Computed values

DFT-HSE06 run on MgCd4Te5 [R3m], (11-20) surface, 9.2 Å film finished: calculated band gap = 2.4 eV
DFT-HSE06 run on TaRh [Pmma], (100) surface, 13.6-Å-thick slab finished: calculated band gap = 0.0 eV [expt.: bulk TaRh (phase not stated): band gap = 0 eV (a metal, no gap)]
DFT-PBEsol run on Ti3TaNb, (110) surface slab, roughly 10 angstroms thick, using the ordered phase's crystallographic axes, outermost niobium atoms replaced by hafnium finished: calculated band gap = 0.0 eV
DFT-r2SCAN run on Mn2Hg5, (100) surface slab, ≈10 Å thick, Hg → Au substitution at the outermost Hg sites finished: calculated band gap = 0.0 eV
DFT-r2SCAN run on Ca2Pt2Ge [Fdd2], (100) surface, 4.9 Å film finished: calculated band gap = 0.0 eV
HSE06+D3(BJ) run on HfTi2Te2Se4 [C2/c] finished: calculated band gap = 0.0 eV
r2SCAN+SOC run on La3Ag3In [P-1], (001) surface, 14.6 Å film finished: calculated band gap = 0.0 eV
DFT-HSE06 run on Ba4N2FBr [C2/m] finished: calculated band gap = 2.0 eV
HSE12s run on ScRhPtIn [I-4m2], (100) surface, 8.5 Å film finished: calculated band gap = 0.0 eV
HSE06+D3(BJ) run on vanadium ditelluride [R3m], two-dimensional (2D) nanosheet, number of layers: 1 finished: calculated band gap = 0.6 eV
N12 run on Hf4Se, (100) surface slab, film thickness ~8 Å finished: calculated band gap = 0.0 eV
DFT-HSE06 run on TaAuAl [P4/nmm], (100) surface, 8.5-Å-thick slab finished: calculated band gap = 0.0 eV